Calculated properties

formula  case  method  remark  result
fluorine incorporated in place of oxygen in an amorphous oxide of In, Ga and Zn in the atomic ratio 3:1:2  site: O, original bonds: O–Zn 1.93 Å, O–Zn 1.94 Å, O–In 2.05 Å  HISS  a learned potential made the glass; not checked against measurements; one site in one model  reaction energy of filling the O vacancy (negative if favourable) (from ½F2, charge 0 when empty and +1 when filled, Fermi level at the conduction band minimum) -4.50 eV; reaction energy of filling the O vacancy (negative if favourable) (from ½F2, charge +2 when empty and +1 when filled, Fermi level at the conduction band minimum) -5.34 eV
amorphous mixed oxide of indium, gallium and zinc in the atomic proportions 5:1:6  O atom (bonded to 1 In, 1 Ga and 1 Zn; 3.62 Å from the defect) at interstitial H (charge -1; as a hydroxyl; nearest metals Zn at 2.3 Å, In at 2.6 Å, In at 2.8 Å, Zn at 2.9 Å and In at 2.9 Å)  LAK on r²SCAN geometries  such values missed their lab check; a learned potential made the glass; it may ionize in a larger cell; metals trap two of the electrons, and in HSE06 such forms are almost never as stable as charge +1  quadrupole coupling C_Q of ¹⁷O 4.71 MHz
reaction of the OH⁻ anion with SiH3–SnH3 (model compound for SiGeSn) that cleaves the Si–Sn linkage in water  associative pathway, 3 additional explicit waters, etchant concentration 1 mol/L  ωB97M-V/C-PCM//B3LYP-D4  this method missed its lab check  Gibbs energy of the reactant complex relative to the separated reactants (25 °C) 44.1 kJ/mol; Gibbs energy of the first transition state relative to the separated reactants (Si-O forms, 25 °C) 44.7 kJ/mol; Gibbs energy of the first intermediate relative to the separated reactants (adduct, 25 °C) 31.3 kJ/mol; Gibbs energy of the second transition state relative to the separated reactants (Si-Sn breaks, 25 °C) 33.2 kJ/mol; Gibbs energy of the second intermediate relative to the separated reactants (with the bond broken and a new group on the center, 25 °C) -36.0 kJ/mol; Gibbs energy of the third transition state relative to the separated reactants (H transfer, 25 °C) -2.2 kJ/mol
m-ZrO2  Si dopant on a Zr site, charge +1, spin 1/2, about C1 symmetry, nucleus: Zr with 7 O at 2.03 to 2.29 Å, 2.12 Å from the atom with the most spin  HSE06  the isotropic part is numerically unsure by about 3 MHz; the isotropic part lacks core polarization  principal ⁹¹Zr hyperfine value (smallest in size) 9.40 MHz; principal ⁹¹Zr hyperfine value (middle in size) 10.5 MHz; principal ⁹¹Zr hyperfine value (largest in size) 11.9 MHz
non-crystalline Al2O3 carrying 7.2 OH per nm² of surface  surface O atom (bonded to H and 2 Al; donating an H bond to O; 2.5 Å below the adsorbate-free surface's top heavy atom) beside intact adsorbed SiF4, θ = 0.90 nm⁻²  r²SCAN ΔSCF on r²SCAN+rVV10 geometries  its lab check passed, but had no case like this; one small patch, and a learned potential made the glass; the surface is metastable, as it has a lower form; a bond of the surface opens  core-level O 1s binding energy (from the vacuum level of the adsorbate-free surface, calibrated to one measured line) 538.20 eV; core-level O 1s binding-energy shift (relative to the substrate's own line) 2.17 eV; initial-state part of the O 1s shift (relative to the substrate's own line) 1.53 eV; final-state (screening) part of the O 1s shift (relative to the substrate's own line) 0.64 eV
Sb adsorbed on free-standing single-layer h-BN  -  HSE06  lacks dispersion, which matters here; not checked against measurements  formation energy when neutral (from solid Sb) 2.48 eV
gas-phase reaction AlH2(OEt) → AlH3 + MeCHO  -  PBE0-D3(BJ)  -  magnitude of the transition state's imaginary frequency 234 cm-1; C-H distance in the transition state (breaking bond) 2.196 Å; Al-O distance in the transition state (breaking bond) 1.968 Å; Al-H distance in the transition state (forming bond) 1.645 Å
antipolar orthorhombic HfO2 (space group Pbca) in which zirconium substitutes for 75% of the cations by filling consecutive cation layers one at a time (layers normal to b of the polar phase)  Zr24Hf8O64 supercell, cell shape and volume relaxed to zero stress  r²SCAN  -  shortest edge of the pseudocubic cell 5.036 Å; middle edge of the pseudocubic cell 5.089 Å; longest edge of the pseudocubic cell 5.259 Å
low-quartz SiO2 (0001) surface capped with F at 9.7 atoms per nm²  etch step (*O)SiF3 + HF(g) + H2O(g) → *OH + H2O(g) + SiF4(g) (HF breaking the last Si-O back bond, with H2O as the proton's relay; once the site has reacted with 1 HF), 1.44 nm² supercell  RPBE//r²SCAN+rVV10  r2SCAN+rVV10 missed its lab check on barriers; a higher saddle may lie on the way; the saddle covers only a later part of the step  activation barrier (from the adsorbed state) 1.69 eV; transition-state energy (relative to the separated reactants) 1.42 eV; overall barrier (largest rise from any state to a later one, desorption included) 1.69 eV
ZnO (P63mc) with H on 2.08% of the O sites (8.8×10²⁰ cm⁻³)  periodic array of neutral dopants, at the undoped r2SCAN lattice, site symmetry 3m, no spin-orbit coupling  TASK on r²SCAN geometries  the same calculation in HSE06 missed its lab check; another form is close in energy, and other methods may prefer it  computed change in the band gap (undoped host with as many electrons in jellium) -0.045 eV; rise of the absorption edge (undoped host with as many electrons in jellium) 1.059 eV; optical effective mass (undoped host with as many electrons in jellium) 0.431 m_e; unscreened plasma energy (undoped host with as many electrons in jellium) 1.68 eV
single F atom inserted into amorphous TaN  in one cell, at the most stable site, with nearby atoms Ta 2.16, Ta 2.25, Ta 2.39, N 2.44, N 2.47 Å away, without zero-point energy  RPBE on rescaled r²SCAN geometries  not checked against measurements; a learned potential made the glass  solution energy at the most stable site (per atom, from F2 gas) -2.90 eV
gaseous ZnMe2(NCMe)  name: (acetonitrile)dimethylzinc  binary-encounter-Bethe (BEB) theory on Hartree-Fock orbitals with an ωB97M-V threshold  not checked against measurements  total electron-impact ionization cross section at 70 eV 15.2 Å²; total electron-impact ionization cross section at 100 eV 14.9 Å²; total electron-impact ionization cross section at 200 eV 12.2 Å²; total electron-impact ionization cross section at 500 eV 7.49 Å²; total electron-impact ionization cross section at 1000 eV 4.67 Å²